DFT results

r2SCAN+rVV10 run on bare Pt(111), reaction OMe* → O* + CH3* (ligand's decomposition on a metal; following MeOH → OMe* + H), 1.07 nm² cell (remark: its electronic state is in doubt) finished: net Bader charge of the reacting C atom at the saddle point = 0.08 e, net Bader charge of the reacting O atom at the saddle point = -0.77 e